Relaxed structures from a DFT study of Zr on Hf's site next to interstitial N in HfO2 (P21/c)

They can include metastable forms, forms that only their symmetry keeps from distorting, and reference structures, such as a clean host or a free molecule. Many lattices were held, and may come from another functional. Learned potentials proposed many of the starting structures, and made any amorphous part.

A supercell with the defect (47 Hf, 1 N, 96 O and 1 Zr atoms, charge +1), relaxed in r2SCAN:
145
Lattice="-4.2489 10.3633 -5.2169 4.2489 10.3633 5.2169 11.0918 -5.1816 -5.2374" pbc="T T T"
Hf 7.755 5.406 -8.951
O 6.221 6.461 -7.948
O 6.7 3.809 -7.732
O 6.649 9.016 -7.708
N 3.826 7.588 -7.474
O 8.474 0.838 -7.017
O 8.497 6.052 -7.025
O 3.585 6.22 -7.022
O 8.483 11.237 -7.049
Hf 5.148 10.239 -6.794
Hf 5.228 4.894 -6.735
Hf 7.329 2.341 -6.307
Zr 2.014 7.631 -6.299
Hf 7.319 7.554 -6.317
O 4.033 8.422 -6.23
O 9.002 -1.745 -6.012
O 9.039 3.441 -6.048
O 3.891 3.541 -6.013
O -1.205 8.641 -6.026
O 9.015 8.657 -6.032
O 5.747 11.649 -5.352
O 10.839 11.622 -5.351
O 10.843 -3.926 -5.341
O 10.841 1.246 -5.339
O 5.729 1.252 -5.338
O 0.559 6.415 -5.324
O 5.759 6.413 -5.324
O 10.844 6.441 -5.35
O 0.616 11.624 -5.33
O 6.253 3.904 -5.115
O 1.084 9.122 -5.109
O 6.149 9.124 -5.119
O 8.02 1.769 -4.382
O 2.913 6.919 -4.448
O 8.039 6.924 -4.411
O -2.162 12.076 -4.419
O 2.922 12.109 -4.409
O 8.055 12.079 -4.435
Hf 9.775 2.811 -4.156
Hf 9.677 -2.409 -4.076
Hf 4.648 2.821 -4.133
Hf 4.679 7.924 -4.107
Hf -0.491 7.982 -4.107
Hf 9.768 7.993 -4.145
Hf -0.454 13.171 -4.133
Hf 4.642 13.164 -4.147
Hf 9.772 13.164 -4.144
Hf 6.85 15.704 -3.762
Hf 6.859 0.222 -3.706
Hf 11.989 0.194 -3.729
Hf 1.746 5.4 -3.692
Hf 6.89 5.392 -3.695
Hf 11.99 5.396 -3.728
Hf 1.758 10.584 -3.702
Hf 6.869 10.582 -3.711
Hf 11.98 10.568 -3.713
O 8.656 -0.716 -3.504
O 3.504 9.493 -3.521
O 3.469 4.315 -3.41
O 8.611 4.335 -3.448
O -1.63 9.496 -3.408
O 8.577 9.492 -3.425
O 8.577 14.646 -3.363
O 3.492 14.688 -3.437
O 10.421 1.333 -2.728
O 5.299 1.368 -2.72
O 0.176 6.514 -2.71
O 5.299 6.518 -2.721
O 10.41 6.51 -2.742
O 0.191 11.698 -2.719
O 5.303 11.706 -2.741
O 10.415 11.686 -2.734
O 5.358 16.868 -2.727
O 5.704 -1.267 -2.513
O 10.908 3.841 -2.52
O 0.672 3.856 -2.489
O 5.793 3.863 -2.507
O 0.688 9.03 -2.507
O 5.791 9.02 -2.505
O 10.893 9.025 -2.517
O 0.682 14.215 -2.504
O 5.812 14.231 -2.501
O 12.739 6.063 -1.869
O 2.47 0.898 -1.823
O 7.61 6.045 -1.806
O 2.507 6.062 -1.821
O 2.51 11.221 -1.828
O 7.623 11.252 -1.822
O 2.503 16.42 -1.811
O 7.579 0.783 -1.743
Hf 4.163 -0.171 -1.534
Hf -0.905 4.934 -1.489
Hf 4.211 4.958 -1.52
Hf 9.334 4.966 -1.549
Hf -0.883 10.147 -1.519
Hf 4.226 10.145 -1.547
Hf 9.335 10.15 -1.537
Hf -0.887 15.331 -1.524
Hf 4.202 15.312 -1.53
Hf 1.293 2.393 -1.071
Hf 6.431 2.378 -1.095
Hf 11.583 2.385 -1.109
Hf 11.546 7.537 -1.124
Hf 1.319 7.552 -1.095
Hf 6.44 7.559 -1.081
Hf 1.321 12.73 -1.097
Hf 6.447 12.747 -1.093
Hf 1.317 17.926 -1.093
O 8.174 3.432 -0.846
O 3.03 3.473 -0.797
O 13.264 3.494 -0.799
O 3.048 8.638 -0.838
O 8.158 8.649 -0.808
O 3.041 13.817 -0.821
O 4.874 6.432 -0.116
O 9.962 6.433 -0.129
O 4.872 11.617 -0.137
O 0.221 3.901 0.14
O 5.365 3.919 0.101
O 10.474 3.929 0.088
O 0.252 9.103 0.103
O 5.35 9.106 0.098
O 10.485 9.095 0.115
O 0.249 14.287 0.107
O 5.353 14.287 0.109
O 0.247 19.468 0.113
O 12.322 6.757 0.691
O 2.072 6.886 0.789
O 7.186 6.907 0.806
O 2.078 12.07 0.775
O 7.188 12.093 0.786
O 2.051 17.267 0.817
Hf 3.783 7.987 1.075
Hf 8.893 8.005 1.075
Hf 3.782 13.171 1.082
Hf 6.002 5.4 1.515
Hf 5.985 10.59 1.501
O 2.611 4.303 1.806
O 2.605 9.476 1.798
O 7.691 9.505 1.783
O 2.599 14.656 1.816
O 4.435 6.52 2.492
O 4.417 11.707 2.487
O 4.922 9.037 2.715
Hf 3.36 10.162 3.691
